r²SCAN+rVV10 with independent particles and HSE06's gap, where absorption reaches 1 per μm gives tetragonal GeInNaTe4 [#82] (remark: by direct transitions alone, 0.66 eV above the indirect gap) an absorption onset (α = 1 μm⁻¹) of 2.23 eV. r²SCAN with independent particles and G0W0's gap, where absorption reaches 1 per μm predicts that tetragonal calcium magnesium silicide (CaMgSi) [#129] (remark: by direct transitions alone, 0.11 eV above the indirect gap) has an absorption onset (α = 1 μm⁻¹) of 0.72 eV. r²SCAN+rVV10 with independent particles and HSE06's gap, where absorption reaches 1 per μm predicts that Ca2ZnN2 [I4/mmm] (remark: by direct transitions alone, 0.98 eV above the indirect gap) has an absorption onset (α = 1 μm⁻¹) of 2.61 eV. r²SCAN+rVV10 with independent particles and r²SCAN+rVV10's gap, where absorption reaches 1 per μm gives chalcopyrite AgAlSe2 an absorption onset (α = 1 μm⁻¹) of 2.03 eV. r²SCAN with independent particles and HSE06's gap, where absorption reaches 1 per μm gives orthorhombic ClCuHgSe [#55] (remark: 0.35 eV above the gap) an absorption onset (α = 1 μm⁻¹) of 1.92 eV. r²SCAN+rVV10 with independent particles and HSE06's gap, where absorption reaches 1 per μm predicts that orthorhombic sodium titanium sulfide (Na4TiS4) [#62] has an absorption onset (α = 1 μm⁻¹) of 3.74 eV. r²SCAN with independent particles and HSE06's gap, where absorption reaches 1 per μm gives hexagonal NaS7SiY3 [#173] (remark: by direct transitions alone, 0.44 eV above the indirect gap) an absorption onset (α = 1 μm⁻¹) of 3.61 eV. r²SCAN with independent particles and HSE06's gap, where absorption reaches 1 per μm predicts that tetragonal HISr [#129] (gap: HSE06, wavelength: 532, thickness: 500) (remark: by direct transitions alone, 0.78 eV above the indirect gap) has an absorption onset (α = 1 μm⁻¹) of 5.10 eV.